[GGA-PBEsol] Mg₂BaP₂O₈ (P3̄), -1% (0001) biaxial strain (remark: doubtful): direction-averaged hole mass mh (harmonic mean) = 5.325 mₑ
[AM05] AlCd₂AgTe₄ (I4̄2m): direction-averaged hole mass mh (harmonic mean) = 0.247 mₑ
[LAK] Ga₂Ca₃O₆ (I4/mmm): direction-averaged hole mass mh (harmonic mean) = 1.110 mₑ
[rMS-RPBEl] scheelite-type MoCaO₄ (I4₁/a): direction-averaged hole mass mh (harmonic mean) = 2.263 mₑ